Calculated properties

Within HSE06 hybrid DFT, Re_Zn in ZnO (zinc(II) oxide) (charge +2, spin 3/2, about Cs symmetry, nucleus: Zn with 4 O at 1.92 to 2.09 Å, 3.06 Å from the atom with the most spin, mean of 2 alike) (remark: the isotropic part lacks core polarization) is found to have a ⁶⁷Zn A-tensor principal value closest to zero of 7.46 MHz, an intermediate-magnitude principal value of the ⁶⁷Zn hyperfine tensor of 7.54 MHz and a zinc-67 hyperfine interaction along the principal axis of strongest coupling of 8.13 MHz.
Zn_Ga–Mn_Ga in GaN (gallium(III) nitride) (charge +1, spin 1, about Cs symmetry, nucleus: Zn with 4 N at 1.99 to 2.18 Å, part of the defect, 3.24 Å from the atom with the most spin) was studied in HSE06 hybrid DFT (remark: the isotropic part lacks core polarization), where its ⁶⁷Zn A-tensor principal value closest to zero equals 3.69 MHz, its intermediate-magnitude principal value of the ⁶⁷Zn hyperfine tensor equals 3.84 MHz and its zinc-67 hyperfine interaction along the principal axis of strongest coupling equals 4.45 MHz.
Zn_Hf in zircon-type hafnium orthosilicate (charge -1, spin 1/2, about Cs symmetry, nucleus: Zn with 6 O at 2.06 to 2.26 Å, part of the defect, 2.7 Å from the atom with the most spin) was studied in HSE06 hybrid DFT (remark: this charge is never the stable one; the isotropic part lacks core polarization), where its ⁶⁷Zn A-tensor principal value closest to zero equals -4.45 MHz, its intermediate-magnitude principal value of the ⁶⁷Zn hyperfine tensor equals -6.28 MHz and its zinc-67 hyperfine interaction along the principal axis of strongest coupling equals -6.44 MHz.